First-principles data

a-InGaZnO4 obtained at a quenching rate of 270 K ps⁻¹, O atom (bonded to 3 Ga; 2.94 Å from the defect) at an O vacancy holding two H (charge 0; as two H on metals; the missing O was bonded to 2 Ga and 1 Zn; nearest metals Zn at 1.8 Å, Ga at 2.0 Å, Ga at 2.2 Å, In at 3.6 Å and Zn at 3.7 Å) by r2SCAN (remark: not checked against measurements; a learned potential made the glass; includes a lasting rearrangement of the glass; with the core hole its sign may differ) → O 1s binding energy shift in the initial-state approximation, relative to the O mean in the pristine film 0.95 eV, initial-state ΔBE(O 1s) vs. the same atom without the defect -0.25 eV